We ran r²SCAN on δ′-NbN in P63/mmc (+0.8% uniaxial strain along [0001]) (remark: without LO-TO splitting) and found that its highest zone-center phonon is 656 cm-1.

We ran r²SCAN on K2SCl4 in I4/mmm (remark: without LO-TO splitting) and found that its highest zone-center phonon is 260 cm-1.

We ran r²SCAN on In3SbTe2 (IST) in Immm (under 2 GPa) (remark: without LO-TO splitting) and found that its highest zone-center phonon is 137 cm-1.

When Na2TiF6 (sodium fluorotitanate) in P-62m (using the Na2ZrF6 cell parameters) is calculated with PBEsol (remark: without LO-TO splitting), the highest zone-center phonon is 486 cm-1.